DFT results

| Formula | Space group | Case | Theory | Remark | Result | experiment |
|---|---|---|---|---|---|---|
| MoW | Fd3̄m | interstitial N | r2SCAN | - | relaxation volume Ω_rel of an interstitial nitrogen atom 8.4 Å³; M_tot(host cell + one N atom) − M_tot(host cell) 0.00 Bohr magnetons | - |
| YTi7Si8O28 | P1 | - | r2SCAN+U | - | density ρ 3.68 g/cm3; ΔE vs. competing phases 3 meV per atom | - |
| Zn₁₅Mg₈CaS₂₄ | P1 | (1̄31)-oriented surface | r2SCAN | - | E_surf 0.5 J/m^2 | - |
| ferroelectric LiTaO3 | R3c | - | G₀W₀@r2SCAN (with r2SCAN's spin-orbit coupling added) | - | theoretical min. direct gap (G0W0, incl. SOC) 5.80 eV; theoretical energy of the minimum direct gap above Eg in G₀W₀ with SO coupling 0.03 eV | - |
| In₂PdSr | Cmcm | (112)-oriented surface | r2SCAN | - | E_surf 0.8 J/m^2 | - |
| CdNiSnO4 | Imma | - | r2SCAN | - | ΔEf -1.5 eV per atom | - |
| N2SeS2O2 | C2/c | (110) surface | r2SCAN+rVV10 | - | E_surf 0.2 J/m^2 | - |
| hexagonal GST225 | - | - | r2SCAN+rVV10 | - | density ρ 6.27 g/cm3; ΔE vs. competing phases 29 meV per atom; energy of cohesion 2.99 eV per atom; D(EF) 0.06 per eV per atom | density = 6.441 g/cm³ (trigonal, X-ray density) |
| WFeNdNaO₆ | P2₁ | (011)-oriented surface | r2SCAN | perhaps lowered by a distortion | E_surf 1.0 J/m^2 | - |
| Ag26CrF27 | Fm-3m | (110) surface | r2SCAN | perhaps lowered by a distortion | E_surf 0.5 J/m^2 | - |
| Zr₇CoO₁₆ | P1 | - | r2SCAN | - | ΔEf -3.3 eV per atom | - |
| VSe2I2 | C2/m | (110) surface | r2SCAN+rVV10 | - | E_surf 0.2 J/m^2 | - |
| CrB-type YGe | - | (111)-oriented surface | r2SCAN | - | E_surf 1.0 J/m^2 | - |
| TaHfN₂ | Pbcm | interstitial S | r2SCAN | - | M_tot(host cell + one S atom) − M_tot(host cell) 0.00 Bohr magnetons | - |
| SiSe | Cmc21 | - | r2SCAN+rVV10 for the defects, against the other code's G0W0 band edges | - | p-type Fermi-level pinning energy relative to the G₀W₀ valence band maximum -0.80 eV; n-type dopability limit EC − EF (EC from one-shot GW) -0.48 eV | - |
| gruzdevite (Hg₃Cu₆Sb₄S₁₂) | - | - | r2SCAN | - | theoretical band-gap energy 0.4 eV | - |
| Fe₃Mn | P4/mmm | (212)-oriented surface | r2SCAN | - | E_vac − EF 4.0 eV | - |
| CuPt₆Pd | Fm3̄m | - | r2SCAN | - | net magnetization 0.0 μB per atom | - |
| high-temperature Ba₃YB₃O₉ | - | (32̄1̄2)-oriented surface | r2SCAN | - | valence band maximum below the vacuum level 5.0 eV | - |
| Y3BiS6 | P21/m | - | HSE06 | - | theoretical band-gap energy 2.0 eV | - |
| SrAl12 | I4/mmm | (110) surface | r2SCAN | - | E_surf 0.9 J/m^2 | - |
| ZrAsTe | Immm | - | r2SCAN+rVV10 | - | net magnetization 0.0 μB per atom | - |
| Ga₂Cu₂Te₃S | C2 | - | r2SCAN | - | net magnetization 0.0 μB per atom | - |
| Nb₃Se₂ | I4/mmm | - | optB86b-vdW | - | net magnetization 0.0 μB per atom | - |